{"compound": "Ba-Au-Al compound BaAu2Al3", "space_group": "No. 191", "method": "PBEsol", "intrinsic resistivity at 300 K [uOhm cm]": 16.4}
{"compound": "CaNiGeH", "space_group": "P4/nmm", "method": "r2SCAN", "intrinsic resistivity at 300 K [uOhm cm]": 26.2}
{"compound": "Mg-Pt-Pd compound Mg2PtPd", "space_group": "No. 139", "method": "r2SCAN", "intrinsic resistivity at 300 K [uOhm cm]": 3.1}
{"compound": "SrRu2GeAs", "space_group": "I4mm", "method": "r2SCAN", "intrinsic resistivity at 300 K [uOhm cm]": 24.8}
{"compound": "Y3Ru2Ni", "space_group": "P4/mmm", "method": "PBEsol", "intrinsic resistivity at 300 K [uOhm cm]": 7.2}
{"compound": "GaTa4C2As", "space_group": "No. 187", "system": "in the Ta4SnC2As lattice", "method": "r2SCAN", "intrinsic resistivity at 300 K [uOhm cm]": 24.0}
{"compound": "zinc indium oxide Zn3InO4", "space_group": "No. 121", "method": "r2SCAN", "intrinsic resistivity at 300 K [uOhm cm]": 41.0}
{"compound": "MgZnIn", "space_group": "P-62m", "system": "on the lattice of MgZnAl", "method": "r2SCAN", "intrinsic resistivity at 300 K [uOhm cm]": 9.0}